cinnabar-type HgSe (P3221), +3.6% shear strain between [11-20] and [1-100] / r²SCAN+rVV10 / hole mass (harmonic mean over directions): 0.797 m_e / median energy of the optical transitions: 3.696 eV / energy relative to the unstrained cell: 1.622 meV/atom / shear stress: 0.545 GPa; vs measured: unstrained HgSe (zinc blende, F-43m): hole mass 0.78 m_e (single value)
trigonal KMgBiI6 (No. 149) / DFT-PBEsol (remark: doubtful) / hole mass (harmonic mean over directions): 2.218 m_e
triclinic C27H20OS2 (No. 2) / DFT-r2SCAN / hole mass (harmonic mean over directions): 5.365 m_e
orthorhombic CaGa2Se2Te2 (No. 66), +3.6% biaxial strain in the (001) plane / AM05 / hole mass (harmonic mean over directions): 0.581 m_e
C3H5NTe2 (P-1) / rev-vdW-DF2 (remark: doubtful) / hole mass (harmonic mean over directions): 2.186 m_e
tetragonal Mg3BeN2O (No. 123) / DFT-HSE06 (remark: doubtful) / hole mass (harmonic mean over directions): 1.127 m_e
rhombohedral HgGa4As4S (No. 160) / DFT-PBEsol (remark: doubtful: the gap is so narrow that the bands may be inverted) / hole mass (harmonic mean over directions): 0.052 m_e
SeO3 (Cmcm), at 4 GPa / HSE06+D3 (remark: doubtful) / hole mass (harmonic mean over directions): 2.293 m_e
Ruddlesden-Popper Ba2ZrO4 (I4/mmm), +4.5% shear strain between [001] and [100] / DFT-HSE06 (remark: doubtful) / hole mass (harmonic mean over directions): 1.513 m_e
ilmenite cadmium metastannate (No. 148), -1.2% uniaxial strain along [1-100] / DFT-PBEsol (remark: doubtful) / hole mass (harmonic mean over directions): 2.554 m_e
triclinic C10H10O4Te2 (No. 2) / r²SCAN+D3(BJ) / hole mass (harmonic mean over directions): 1.199 m_e
β-digallium triselenide, -1% uniaxial strain along [001] / DFT-r2SCAN / hole mass (harmonic mean over directions): 0.400 m_e / energy relative to the unstrained cell: 0.636 meV/atom / uniaxial stress, positive in tension: -0.739 GPa